otherwise H-terminated Si(111), band of the symmetric Ge-H stretch of GeH3 bonded to Si (one mode per cell) at the reacting site after the step GeH4(g) → GeH3* + H* (at two neighbouring top atoms (bare Si and bare Si)), 1.2 nm² surface cell
functional: r2SCAN+rVV10
remark: the product may have lower forms
mean length of the stretching bonds: 1.530 Å
Cartesian force constant between the bond's two atoms (along the bond): 15.6 eV/Å²

(101)-oriented alpha-cristobalite SiO2 with 4.9 Q3 Si-OH surface sites per nm², band of the Mo-N stretch of N bonded to two C and Mo (mixed with the rock of CH3 bonded to C; skeletal bend at Mo bonded to three N and O; one mode per cell) at the reacting site after the step O-H* + Mo(NtBu)2(NMe2)2 → O-Mo(NtBu)2(NMe2)* + HNMe2, 1.6 nm² surface cell
functional: rev-vdW-DF2
remark: the product may have lower forms
mean length of the stretching bonds: 1.946 Å

β-Si3N4(0001) with surface densities of 6.0 nm⁻² for NH2 and 6.0 nm⁻² for NH, band of the antisymmetric N-H stretch of weakly hydrogen-bonded NH2 bonded to Si (2 modes per cell) at the reacting site before the step N-H* + SiMe2(NMe2)2 → N-SiMe2(NMe2)* + HNMe2, 1.5 nm² surface cell
functional: DFT (PBEsol)
mean length of the stretching bonds: 1.023 Å

(0001)-oriented α-Al2O3 with a hydroxylated surface (15.3 bridging OH sites/nm²), band of the O-H stretch of hydrogen-bonded OH bonded to two Al (the 2nd highest in wavenumber of 3 such; one mode per cell) at the reacting site after the step O-H* + SiMe3Cl → O-SiMe3* + HCl, 1.4 nm² surface cell
functional: r2SCAN+rVV10
remark: the product may have lower forms
mean length of the stretching bonds: 0.961 Å
Cartesian force constant between the bond's two atoms (along the bond): 48.4 eV/Å²
hydrogen-bond length from H to O: 2.00 Å

adsorbate-free (-111) face of monoclinic-phase HfO2, band of the Mo-O stretch of O bonded to Hf and Mo (the lower in wavenumber of 2 such; one mode per cell) at the reacting site after the step MoO2Cl2 → MoO2Cl* + Cl*, 1.3 nm² surface cell
functional: r2SCAN+rVV10
remark: the product may have lower forms
mean length of the stretching bonds: 1.759 Å
Cartesian force constant between the bond's two atoms (along the bond): 33.1 eV/Å²